DFT results

Zn2SCl2 in P-3m1 | optB88-vdW | electron band mass: 0.34 m₀
BaCdCO3F2 in P63/m | DFT (r2SCAN) | electron band mass: 0.52 m₀
Nb2WO8 in Cm, No. 8 | DFT-PBEsol | electron band mass: 0.75 m₀
TlPbI3 in R-3, No. 148 | DFT (r2SCAN) (remark: doubtful) | electron band mass: 0.62 m₀
Ba2Ga4SeS3Te4 in Pm | DFT-PBEsol | electron band mass: 0.37 m₀
Cd4SSe2Te in P-4m2 | WC | electron band mass: 0.06 m₀
Zn3Zr2TiN6 in P31m, No. 157 | r2SCAN+D3(BJ)-ATM (remark: doubtful) | electron band mass: 1.57 m₀
YScIn2N4 in R3m, No. 160 | DFT (r2SCAN) | electron band mass: 0.43 m₀
SnB2O3Cl2 in P31m, No. 157 | r2SCAN+rVV10 | electron band mass: 0.71 m₀
LuInSi2O7 in C2, No. 5 | DFT (r2SCAN) | electron band mass: 0.46 m₀
B6NP5 in Pmm2, No. 25 | v2-sregTM | electron band mass: 0.38 m₀
KScC2O6 in R-3 | vdW-DF2 | electron band mass: 1.32 m₀
SnSi5C6 in Pmm2 | DFT (r2SCAN) | electron band mass: 0.29 m₀
Ga2Al2P3Sb in C2 | hybrid DFT (HSE06) (remark: doubtful) | electron band mass: 0.29 m₀
Pb2Sn2TeSSe2 in Pm | hybrid DFT (HSE06) (remark: doubtful: the gap is so narrow that the bands may be inverted) | electron band mass: 0.29 m₀
rock-salt KCl, on the lattice of TlCl | GLLB-SC | electron band mass: 0.51 m₀; vs observed: unstrained KCl (Fm-3m): electron mass = 0.922 m_e (polaron mass, low temperature, cyclotron resonance)
Tl2TeS4 in I4/m, No. 87 | DFT-PBEsol | electron band mass: 0.32 m₀
ScGaCO in R-3m, No. 166 | mBJ | electron band mass: 0.72 m₀
Mg2Pb4Se5Te in P3m1, No. 156 | MGGAC (remark: doubtful) | electron band mass: 0.54 m₀
Cd2Be3S3Se2 in Imm2 | HSEsol | electron band mass: 0.23 m₀
Cs3NaSe in Pm-3m | DFT-PBEsol | electron band mass: 0.27 m₀
PbSi4O9 in C2, No. 5 | vdW-DF3-opt2 (remark: doubtful) | electron band mass: 1.40 m₀
Y2ScGaN4 in R3m | DFT-PBEsol | electron band mass: 0.29 m₀
KBa2AsO5 in Immm, No. 71 | DFT (r2SCAN) | electron band mass: 0.53 m₀